First-principles data

[r2SCAN] Mg3Pd4In [I4/mmm]: volume-normalised absorption cross-section of a small spherical particle in water over 400–700 nm = 37 μm²/μm³, volume-normalised absorption cross-section of a small spherical particle in water over 700–1350 nm = 2.3 μm²/μm³
[r2SCAN] La2MgAg [P4/mmm, no. 123]: volume-normalised absorption cross-section of a small spherical particle in water over 400–700 nm = 23 μm²/μm³, volume-normalised absorption cross-section of a small spherical particle in water over 700–1350 nm = 5.7 μm²/μm³
[r2SCAN] RuSbTe [Pmn21, no. 31]: volume-normalised absorption cross-section of a small spherical particle in water over 400–700 nm = 6.5 μm²/μm³, volume-normalised absorption cross-section of a small spherical particle in water over 700–1350 nm = 3.0 μm²/μm³
[r2SCAN] Ti2Ir [Cmcm, no. 63]: volume-normalised absorption cross-section of a small spherical particle in water over 400–700 nm = 11 μm²/μm³, volume-normalised absorption cross-section of a small spherical particle in water over 700–1350 nm = 3.0 μm²/μm³